compound; system; theory; remark; thermochemical threshold at 0 K [eV]
the gas-phase dissociative electron attachment e⁻ + Ti(SiCl3)Cl3 → Ti(SiCl3)Cl2 + Cl⁻; -; B2GP-PLYP-D3(BJ)//ωB97X-D3(BJ); not checked against measurements; 0.41
the gas-phase dissociative ionization e⁻ + AsH2(NEtMe) → AsH(NEtMe) + H⁺ + 2 e⁻; -; PBE0-D3(BJ)//ωB97X-D3(BJ); not checked against measurements; 16.35
gas-phase ion-pair formation e⁻ + Ta(NtBu)H3 → Ta(NtBu)H2⁺ + H⁻ + e⁻; -; CCSD(T)//ωB97X-D3(BJ); not checked against measurements; 9.61
the gas-phase dissociative electron attachment e⁻ + IrI(CO) → Ir(CO) + I⁻; -; r²SCAN-D4//ωB97X-D3(BJ); "not checked against measurements; a ground state's spin is unsure"; -0.56
dissociative (e,2e) reaction of gas-phase SnClBr leading to neutral SnBr and the Cl⁺ ion; -; CCSD(T)//ωB97X-D3(BJ); not checked against measurements; 16.76
the gas-phase dissociative ionization e⁻ + dmp → CH2NMe2 + C2H4⁺ + 2 e⁻; parent molecule: 3-dimethylaminopropyl radical; r²SCAN-D4//ωB97X-D3(BJ); not checked against measurements; 10.85
gas-phase DEA reaction SiH2Br + e⁻ → SiHBr + H⁻; -; PBE0-D3(BJ)//ωB97X-D3(BJ); not checked against measurements; 1.99
gas-phase dissociative ionization e⁻ + SiCl(NMe2) → SiCl + NMe2⁺ + 2 e⁻; -; PBE0-D3(BJ)//ωB97X-D3(BJ); "not checked against measurements; a ground state's spin is unsure; the ion is taken intact, though it has a lower isomer"; 12.58